When Al on Zr's site next to Ta on Hf's site in HfZrO4 [Pc] (polar orthorhombic phase, Hf and Zr in alternate (001) planes, charge +1, spin 1/2, about C1 symmetry, nucleus: Zr with 7 O at 2.04 to 2.30 Å, 3.67 Å from the atom with the most spin) is calculated with r²SCAN on HSE06 geometries (remark: hardly checked against measurements for such a metal; a lower, rearranged state exists; the isotropic part is numerically unsure by about 3 MHz; the isotropic part lacks core polarization; in a test radical the isotropic part was over 25% off the all-electron value), the a_iso(⁹¹Zr) is 3.41 MHz. When W_i at the Frank partial (vacancy type) in elemental silicon [Fd-3m] (Burgers vector 1/3⟨111⟩, line along ⟨110⟩, fault plane (111), core structure: 5/7 ring, with every atom fourfold, one defect per 15.4 Å of line) is calculated with HSE06 on r²SCAN geometries (remark: not checked against measurements), the thermodynamically stable defect charge state at the core, midgap Fermi level is 0.00 e, the equilibrium charge state q in the bulk for EF = E_VBM + Eg/2 is 0.00 e and the (+1/0) transition level above the bulk valence band maximum for the defect in bulk material is 0.37 eV. When single Nb atom on free-standing ML 1H-WSe2 with an in-plane Se divacancy, both vacancies in the top face at adjacent sites (where it lands from below) is calculated with r²SCAN+rVV10, the q_Bader(Nb) is 1.05 e, the atomic moment of niobium by Hirshfeld analysis is 1.50 Bohr magnetons, the total spin moment M_tot is 3 Bohr magnetons, the minimum Nb–Se distance is 2.41 Å and the minimum Nb–W distance is 2.61 Å. We ran transition-state theory with Eckart tunneling on PW6B95-D3(BJ)//ωB97X-D3(BJ) on the gas-phase oxidative addition Ir(CH2CHCH2)(CO)3 + CH4 → IrH(CH2CHCH2)(CH3)(CO)3 (remark: the same calculation in ωB97M-V missed its lab check on rates; may be far slower at low pressure) and found that its log10 k_HPL at 100 °C (k in cm³/molecule/s) is -36.5, its log10 k_HPL at 200 °C (k in cm³/molecule/s) is -31.4, its log10 k_HPL at 300 °C (k in cm³/molecule/s) is -28.0 and its log10 k_HPL at 400 °C (k in cm³/molecule/s) is -25.6. We ran rev-vdW-DF2 on Al(CH3CH(CH2)CH3)Cl2 on Al-terminated D0_23 ZrAl3(110) (remark: this method missed its lab check) and found that its binding energy to the surface (negative if bound) is -2.10 eV and its energy of formation from Al(s), CH4(g), HCl(g) and H2(g) is -1.71 eV. We ran r²SCAN+rVV10 on a 3-atom Ta cluster on TiN(111), with a full layer of F in the places of the next N (lowest form found, including any reaction with the surface) (remark: it reacts with the surface, and a lower structure may well be missing; an idealized termination) and found that its shortest Ta-Ta distance in the cluster is 2.57 Å, its shortest distance to a surface F atom is 1.88 Å, its Bader net charge on the supported cluster (positive = electron-deficient) is 1.75 e, its total Hirshfeld spin moment of the cluster is 0.0 Bohr magnetons and its binding energy of the cluster to the surface, relative to the free cluster in the same frozen geometry (positive if bound) is 9.33 eV. When an O atom (bonded to 3 In and 1 Ga; 3.49 Å from the defect) at interstitial H (charge -1; as H on metal; nearest metals In at 1.8 Å, In at 1.8 Å, Ga at 3.0 Å, Ga at 3.1 Å and In at 3.3 Å) in amorphous In-Ga oxide (In:Ga = 2:1) is calculated with HSE06 on r²SCAN geometries (remark: such values missed their lab check; a learned potential made the glass; usually not the lowest form at this charge), the ¹⁷O quadrupole coupling constant (C_Q) is 2.51 MHz. We ran rev-vdW-DF2 on the reaction BH3* → BH2* + H* on Rh(111) precovered with 1.9 acac per nm² (1.57 nm² cell, acac: acetylacetonate) and found that its B–H distance in the transition state, breaking bond is 2.01 Å, its magnitude of the imaginary frequency at the transition state in the rigid-slab approximation is 220 cm⁻¹, its total net Bader charge of the adsorbed species in the TS geometry is 0.11 e and its ZPE correction to the forward barrier is -0.06 eV. We ran DFT-HSE06 on a defect pair of substitutional titanium on the hafnium site and substitutional magnesium on the hafnium site (TiHf–MgHf) in monoclinic hafnium(IV) oxide (net spin 0 μB at charge -2 and 1 μB at charge -3) (remark: the pair isn't bound at some charges; such energies were too low in their lab check) and found that its vertical PL energy, conduction band electron captured by the defect at q = -2 is 0.27 eV and its vertical absorption energy for exciting an electron from the defect at charge -3 to the conduction band is 2.40 eV. When a freestanding 0.51-nm-thick (10-10)-oriented thin film of titanium [P63/mmc] (4 atomic layers, both faces Ti-terminated and cut 0.85 Å above the next layer) is calculated with RPBE on rescaled r²SCAN geometries (remark: this method missed its lab check on elements' work functions), the electron work function is 3.67 eV. We ran DFT-HSE06 on a defect pair of interstitial oxygen and substitutional silicon on the lanthanum site (O(i)–Si(La)) in hexagonal lanthanum sesquioxide (charge +2, spin 1/2, about Cs symmetry, nucleus: O with 1 O at 1.32 Å and 2 La at 2.59 Å, part of the defect and with the most spin) and found that its PAW-sphere p spin population of the atom is 0.474 electrons. We ran DFT-r2SCAN on sulfur trapped by the ruthenium vacancy in Ru2Al3 [I4/mmm] (S next to 4 Ru and 5 Al, one Al atom moved from its own site to a site of Ru) (remark: rough, from a coarse k-mesh) and found that its relaxation volume is 3.2 Å3. When the reaction NH2N(CH3)2(g) → NH2* + N(CH3)2* (dissociative adsorption; NH2 goes to the N atom and N(CH3)2 to the Ga atom) at two top atoms that face each other across a trough (bare Ga and bare N) on clean GaN(10-10) surface (1.32 nm² cell) is calculated with transition-state theory on HSE06-D3(BJ)//r²SCAN+rVV10 (remark: r2SCAN+rVV10 missed its lab check on barriers), the log10 of the gas-surface reaction rate in s⁻¹ per free site at a reactant gas pressure of 1 Torr and 700 °C is -1.8, the log10 of the gas-surface reaction rate in s⁻¹ per free site at a reactant gas pressure of 1 Torr and 900 °C is -1.2, the log10 of the gas-surface reaction rate in s⁻¹ per free site at a reactant gas pressure of 1 Torr and 1100 °C is -0.7, the log10(k/s⁻¹) from the adsorbed state at 700 °C is 0.3, the log10(k/s⁻¹) from the adsorbed state at 900 °C is 2.8 and the log10(k/s⁻¹) from the adsorbed state at 1100 °C is 4.6. When Tc on Zn's site in wurtzite ZnO [P63mc] (charge +3, spin 1, about C3v symmetry, nucleus: Zn with 4 O at 1.95 to 2.09 Å, 3.45 Å from the atom with the most spin, mean of 3 alike) is calculated with r²SCAN on HSE06 geometries (remark: the isotropic part lacks core polarization), the isotropic part of the zinc-67 hyperfine coupling is 4.21 MHz and the ⁶⁷Zn anisotropic hyperfine constant b (A∥ = a + 2b) is 0.46 MHz. When a surface Cu atom (bonded to 8 Cu, and to C and Co of the adsorbate; level with the adsorbate-free surface's top heavy atom) beside the adsorbed product of the step CoCp(CO)2 → Co(C5H5)(CO)* + CO* on Cu(100) (clean surface) (coverage 0.99 per nm²) is calculated with RPBE ΔSCF on r²SCAN+rVV10 geometries (remark: its lab check passed, but had no case like this; the product may have lower forms), the binding energy of the Cu 2p3/2 photoemission line (zero at the Fermi level, calibrated using one measured line) is 932.91 eV and the Cu 2p3/2 chemical shift referenced to the substrate's own Cu 2p3/2 line is 0.10 eV. We ran DFT-r2SCAN on V_O with added F near the a-Al2O3/a-InGaZnO4 interface (1.5 Å into the amorphous InGaZnO4 from interface 1) (remark: one site in one model; a nearby site is lower; a lower state of another sort isn't counted; a lower structure may be missing; not checked against measurements) and found that its EB, positive when bound, relative to interstitial F 6.3 Å deep in amorphous InGaZnO4, EF = E_VBM of amorphous InGaZnO4 is 1.92 eV. When free-standing α-Al2O3 in the corundum structure (R-3c, (01-12) slab, thickness = 8 cation layers) (indexed on a 4.8 × 4.8 × 13.0 Å cell, 2×2 cell, bare, doped with 1 La for Al per 97 Å² cell, dopants in the middle layers) is calculated with PBEsol on r²SCAN+rVV10 geometries (remark: not checked against measurements), the solution energy (taking up hexagonal La2O3 and giving off corundum) is 3.851 eV per La and the absolute value of the change in the vacuum potential jump on dopant incorporation is 0.28 eV. When a Si atom (bonded to 1 F at 1.60 Å, 1 O at 1.64 Å and 2 Si at 2.33 Å; bonded to the added F; 0.6 Å into the Si from the Si/SiO2 interface at the channel's upper face) at a Si dangling bond (backed by two Si and one O) with added F (charge 0; 0.1 Å into the amorphous SiO2 from the Si/SiO2 interface at the channel's upper face) in a stack of Si(001)/SiO2/HfO2 structure with lanthanum incorporated in the gate dielectric is calculated with PBEsol ΔSCF on HSE06 geometries (remark: atoms' shifts narrowly missed their lab check; one small model of the interface; the frozen core made Si's shifts 12% too large in test molecules), the change in the same atom's Si 2p binding energy on introducing the defect is 0.79 eV, the ΔEB^initial(Si 2p) vs. the same atom without the defect is 0.64 eV and the final-state relaxation contribution to the Si 2p BE shift vs. the same atom with no defect is 0.15 eV. We ran DFT-PBEsol on intergranular diffusion of Al_i along the (112)[1-10] symmetric tilt CSL boundary (Σ = 3) in the CsCl-type phase of IrAl (remark: not checked against measurements; a path might leave an antisite behind; may depend on the cell's width) and found that its migration barrier in the easiest direction minus the bulk's, plus the segregation energy is -2.29 eV. We ran HSE06 on r²SCAN geometries on an H atom (of a hydroxyl; nearest O at 0.971 and 2.02 Å; its O has Zn at 2.01 Å (which has 4 O), Zn at 2.01 Å (5 O), Zn at 2.04 Å (4 O)) at interstitial H (charge +1; as a hydroxyl; nearest metals Zn at 2.2 Å, Zn at 2.3 Å, Zn at 2.5 Å, Zn at 2.7 Å and Zn at 2.7 Å) in amorphous In-Zn oxide (In:Zn = 1:3) (remark: such values missed their lab check, which had only other elements; a learned potential made the glass) and found that its ²H quadrupole coupling constant C_Q is 0.280 MHz and its asymmetry parameter of the nuclear quadrupole interaction is 0.04. We ran PBEsol ΔSCF on r²SCAN geometries on a defect pair of an oxygen monovacancy and substitutional yttrium on the germanium site (VO–YGe) in hexagonal germanium(IV) oxide (charge +1, atom: O with 1 Ge at 1.71 Å and 1 Y at 2.07 Å, 2.1 Å from the defect) (remark: such values missed their lab check) and found that its O 1s core-level binding energy shift from the defect-free crystal is -1.00 eV. We ran DFT-r2SCAN on vacancy-mediated chromium diffusion in rhodium aluminide [Pm-3m] (on Al's site, paired with a vacancy of Al) (remark: not checked against measurements; activation energies built on it missed their lab check) and found that its barrier to long-range 3D migration is 2.94 eV and its E_saddle,max (solute hops) − E_min (solute–vacancy pair) is 2.94 eV. When the reaction O-SiH2(NHtBu)* + O → O-SiH(NHtBu)* + OH (hydrogen abstraction by a radical; following O-H* + SiH2(NHtBu)2 → O-SiH2(NHtBu)* + tBuNH2; the grafted Si is bonded to one O of the surface) on α-cristobalite SiO2(101) with 4.9 single silanols per nm² (1.63 nm² cell) is calculated with RPBE//r²SCAN+rVV10 (remark: not checked against measurements; no saddle was found), the overall activation energy (maximum energy increase from any state to any later state, including desorption) is 0.09 eV. We ran DFT-r2SCAN on a Si•(Si₂Ge) dangling bond near the SiO2/Si0.5Ge0.5(001) interface with the Si0.5Ge0.5 held to the Si in-plane lattice (0.8 Å into the Si0.5Ge0.5 from interface 2, total charge 0, reaction: Si-H + H′2 → Si-H′ + HH′) (remark: one path at one site in one model; the same calculation in HSE06 missed its lab check) and found that its forward reaction barrier is 2.34 eV, its reverse energy barrier is 1.96 eV and its energy of reaction (final minus initial state) is 0.38 eV. We ran DFT-r2SCAN on Sn migration by the vacancy mechanism in Ni2Al3 [P-3m1] (on Al's site, paired with a vacancy of Al) (remark: not checked against measurements; an upper bound; activation energies built on it missed their lab check) and found that its in-plane migration barrier, (001) plane is 1.22 eV, its Em (3D), upper bound is 1.71 eV and its E_saddle,max (solute hops) − E_min (solute–vacancy pair) is 0.84 eV. We ran DFT-HSE06 on oxygen interstitial (O_i) in a-In-Ga-Zn-O with In:Ga:Zn = 2:3:1 (at a site where it rests at charge 0 as a peroxide ion, with O bonded to Ga at 1.97 Å, In at 2.33 Å, In at 2.57 Å, and O bonded to In at 2.28 Å, In at 2.43 Å, Fermi level at the conduction band minimum, against ½O2) (remark: a learned potential made the glass; not checked against measurements, and a related check on crystals missed; one site in one model) and found that its formation energy of the defect in the 0 charge state is 0.92 eV and its formation energy of the defect in the -2 charge state is -1.47 eV. We ran DFT-HSE06 on a defect pair of lithium in an interstitial position and substitutional calcium on the gallium site (Li(i)–Ca(Ga)) in β-gallium sesquioxide [C2/m] (charge +1, spin 1/2, on the Ga site with 6 O at a mean 2.00 Å, about C1 symmetry, nucleus: Ga with 6 O at 1.94 to 2.07 Å, 4.39 Å from the atom with the most spin) (remark: the isotropic part lacks core polarization) and found that its principal value of A(⁶⁹Ga) closest to zero is -7.84 MHz, its intermediate-magnitude principal value of the ⁶⁹Ga hyperfine tensor is -10.1 MHz and its largest-magnitude principal value of the ⁶⁹Ga hyperfine tensor is -10.3 MHz. We ran ωB97M-V/SMD//B3LYP-D4 on Si–H hydrolysis of SiH3-H (aqueous, NH3-assisted) (3 further explicit waters, etchant at 1 mol/L, associative path) (remark: this method missed its lab check; rough, as its top isn't a saddle) and found that its Gibbs free energy of activation ΔG‡ at 25 °C for the greatest climb from the reactants or any previously reached minimum is 94.3 kJ mol⁻¹, its log₁₀(k_TST/s⁻¹) per bond (25 °C, [etchant] = 1 M) is -3.7 and its base-10 logarithm of the second-order rate constant per bond in L/(mol·s) from the Eyring equation at 25 °C and infinite dilution is -3.7. We ran DFT-HSE06 on a defect pair of substitutional phosphorus on the silicon site and substitutional phosphorus on the silicon site (PSi–PSi) in sinoite (disilicon dinitride oxide) (in its lowest form at each charge) (remark: the pair may not be bound; not checked against measurements) and found that its ε(0/2+) − Ev is 3.29 eV, its pressure coefficient of the (+2/0) transition level relative to the valence band maximum is 42 meV/GPa and its pressure coefficient of the (+2/0) transition level relative to the conduction band, as depth below the CBM is 16 meV/GPa. When a Zn atom (bonded to 4 O; 3.28 Å from the defect) at an O vacancy (charge 0; the missing O was bonded to 1 Ga and 3 Zn; nearest metals Zn at 1.6 Å, Ga at 1.6 Å, Zn at 1.8 Å, Ga at 3.0 Å and Zn at 3.0 Å) in amorphous Ga-Zn oxide (Ga:Zn = 1:1) is calculated with LAK on r²SCAN geometries (remark: such values missed their lab check; a learned potential made the glass), the zinc-67 quadrupolar coupling C_Q is -18.6 MHz. We ran a mean-field microkinetic model on optB88-vdW//rev-vdW-DF2 (worse than guessing on published processes) on thermal ALD of Co on Co(0001) from CoCp(CO)2, then H2O (doses: 10 Pa for 2 s then 100 Pa for 10 s, with 5 s purges) (remark: this model missed its lab check; the model has no sink for the precursor's carbon, so any that stays limits growth; self-limited growth) and found that its net Co atom uptake per ALD cycle at 400 °C is 3.9 atoms/nm². When the band of the Al-O stretch of OH bonded to two Al (mixed with the Al-O stretch of OH bonded to two Al and Ru; one mode per cell) at the reacting site after the step O-H* + Ru(EtCp)2 → O-Ru(EtCp)* + EtCpH on hydroxyl-covered (0001) face of alpha-Al2O3 with 15.3 bridged OH groups/nm² (1.4 nm² cell) is calculated with r²SCAN+rVV10 (remark: not checked against measurements; the product may have lower forms; less sure, as it couples to atoms that were held), the IR intensity per cell from the dynamic dipole normal to the surface is 0.0 km/mol.